Nb2Sn3S6Se4 (P1)
functional: r2SCAN+D3(BJ)
theoretical occupied-unoccupied gap: 0.138 eV

AcCd2BiO6 (R3)
functional: DD-RSH-CAM
theoretical occupied-unoccupied gap: 3.209 eV

FrCu3S2 (P-3m1), neutral Fr vacancy, 36-atom cell
functional: DFT-HSE06
remark: doubtful: the run may have ended in a false, metastable or unconverged electronic or spin state
theoretical occupied-unoccupied gap: 0.000 eV

In6AsSb5 (P1), point defect Pb_In (site 3 of 6), on 1 of 18 sublattice sites
functional: DFT-r2SCAN
theoretical occupied-unoccupied gap: 0.000 eV